First-principles data

CePd2Sn2 (space group P21/m), (100) slab
functional: RPBE
oxygen adsorption energy calculated with the RPBE functional: -1.64 eV
DFT-RPBE CO adsorption energy: -0.84 eV
E_ads(O) − E_ads(CO) (RPBE): -0.805 eV

PrPt3Cu2 (space group P6/mmm)
functional: RPBE
remark: −0.47 eV on another face
oxygen adsorption energy calculated with the RPBE functional: 0.04 eV

Mn5Co6Si (space group Immm), (001) slab
functional: RPBE
oxygen adsorption energy calculated with the RPBE functional: -0.856 eV

AgZn4 (space group P21/m), (20-1) slab
functional: RPBE
remark: relaxed again to a volume 9% larger than its try's
oxygen adsorption energy calculated with the RPBE functional: 0.64 eV
DFT-RPBE CO adsorption energy: 0.00 eV
E_ads(O) − E_ads(CO) (RPBE): 0.65 eV